Simulation summary

La5Ru2 (C2/c), r2SCAN structure, axes b < c < a / PBEsol / Fermi velocity averaged over the Fermi surface: 2.22 ×10⁵ m/s
Re2N (P63/mmc), r2SCAN structure / r2SCAN / Fermi velocity averaged over the Fermi surface: 6.55 ×10⁵ m/s
LiAg (I4_1/amd), r2SCAN-relaxed structure / r2SCAN (remark: the lattice has imaginary phonons at 295 K in one or more functionals) / Fermi velocity averaged over the Fermi surface: 10.2 ×10⁵ m/s
CaCu4P2 (P42/mnm), r2SCAN structure / LAK / Fermi velocity averaged over the Fermi surface: 5.88 ×10⁵ m/s